r2SCAN+rVV10 predicts that silver tin telluride (Ag2Sn2Te3) (space group P21/c) has a stiffness matrix element C44 of 6.6 GPa, a stiffness matrix element C55 of 12.6 GPa, a stiffness matrix element C66 of 16.9 GPa, a stiffness matrix element C15 of 6.0 GPa, a stiffness matrix element C25 of -4.2 GPa and a stiffness matrix element C35 of -5.8 GPa.
DFT (r2SCAN) gives intermetallic Mg2CuGa (space group P21/m) a stiffness matrix element C11 of 118 GPa, a stiffness matrix element C12 of 44.2 GPa, a stiffness matrix element C13 of 39.2 GPa, a stiffness matrix element C22 of 150 GPa, a stiffness matrix element C23 of 29.5 GPa and a stiffness matrix element C33 of 93.1 GPa.
DFT (r2SCAN) predicts that intermetallic CaMg2Al9 (space group R-3m) has a stiffness matrix element C11 of 103 GPa, a stiffness matrix element C12 of 52.3 GPa, a stiffness matrix element C13 of 43.4 GPa, a stiffness matrix element C33 of 127 GPa, a stiffness matrix element C44 of 26.3 GPa and a stiffness matrix element C14 of 0.5 GPa.
DFT (r2SCAN) predicts that intermetallic MgNi7 (space group Fm-3m) has a stiffness matrix element C11 of 245 GPa, a stiffness matrix element C12 of 149 GPa and a stiffness matrix element C44 of 130 GPa.
DFT (r2SCAN) predicts that barium zinc silicide (Ba3Zn4Si4) (space group Immm) has a stiffness matrix element C44 of 32.6 GPa, a stiffness matrix element C55 of 46.9 GPa and a stiffness matrix element C66 of 40.5 GPa.
r2SCAN+rVV10 predicts that AgTeSe2 (space group Pmn21) has a stiffness matrix element C11 of 39.1 GPa, a stiffness matrix element C12 of 14.1 GPa, a stiffness matrix element C13 of 17.7 GPa, a stiffness matrix element C22 of 80.4 GPa, a stiffness matrix element C23 of 31.6 GPa and a stiffness matrix element C33 of 36.8 GPa.
r2SCAN+U predicts that barium lanthanum titanium oxide (BaLaTi2O5) (space group P4/mmm) has a stiffness matrix element C11 of 300 GPa, a stiffness matrix element C12 of 137 GPa, a stiffness matrix element C13 of 86.1 GPa, a stiffness matrix element C33 of 207 GPa, a stiffness matrix element C44 of 71.3 GPa and a stiffness matrix element C66 of 103 GPa.
r2SCAN+rVV10 predicts that Ge2SbSe3 (space group P21/m) has a stiffness matrix element C11 of 31.3 GPa, a stiffness matrix element C12 of 15.2 GPa, a stiffness matrix element C13 of 16.5 GPa, a stiffness matrix element C22 of 98.1 GPa, a stiffness matrix element C23 of 18.8 GPa and a stiffness matrix element C33 of 27.6 GPa.
DFT (r2SCAN) gives intermetallic Ti3NbRu4 (space group Pmmm) a stiffness matrix element C11 of 434 GPa, a stiffness matrix element C12 of 138 GPa, a stiffness matrix element C13 of 137 GPa, a stiffness matrix element C22 of 378 GPa, a stiffness matrix element C23 of 193 GPa and a stiffness matrix element C33 of 377 GPa.
r2SCAN+rVV10 gives Cs2GeS4 (space group C2/m) a stiffness matrix element C46 of -0.6 GPa.
DFT (r2SCAN) predicts that intermetallic Mg4AgAu3 (space group R-3m) has a stiffness matrix element C11 of 147 GPa, a stiffness matrix element C12 of 63.7 GPa, a stiffness matrix element C13 of 47.8 GPa, a stiffness matrix element C33 of 159 GPa, a stiffness matrix element C44 of 27.8 GPa and a stiffness matrix element C14 of -19.1 GPa.
DFT (r2SCAN) predicts that europium iridium germanide (EuIrGe2) (space group Cmcm) has a stiffness matrix element C11 of 137 GPa, a stiffness matrix element C12 of 63.4 GPa, a stiffness matrix element C13 of 69.1 GPa, a stiffness matrix element C22 of 180 GPa, a stiffness matrix element C23 of 98.7 GPa and a stiffness matrix element C33 of 131 GPa.
DFT (r2SCAN) predicts that intermetallic Y3RuGa3 (space group C2/m) has a stiffness matrix element C11 of 106 GPa, a stiffness matrix element C12 of 78.9 GPa, a stiffness matrix element C13 of 47.7 GPa, a stiffness matrix element C22 of 113 GPa, a stiffness matrix element C23 of 57.9 GPa and a stiffness matrix element C33 of 148 GPa.
r2SCAN+U gives VO2 (space group C2/c) a stiffness matrix element C44 of 95.7 GPa, a stiffness matrix element C55 of 59.4 GPa, a stiffness matrix element C66 of 61.4 GPa, a stiffness matrix element C15 of -8.6 GPa, a stiffness matrix element C25 of -22.6 GPa and a stiffness matrix element C35 of 12.6 GPa.
r2SCAN+U gives Ag2VO(P2O7) (space group P21/c) a stiffness matrix element C44 of 18.1 GPa, a stiffness matrix element C55 of 37.5 GPa, a stiffness matrix element C66 of 22.5 GPa, a stiffness matrix element C15 of 14.7 GPa, a stiffness matrix element C25 of -0.3 GPa and a stiffness matrix element C35 of -5.3 GPa.
DFT (r2SCAN) gives intermetallic CaMgPtGa (space group Amm2) a stiffness matrix element C44 of 31.5 GPa, a stiffness matrix element C55 of 23.5 GPa and a stiffness matrix element C66 of 56.3 GPa.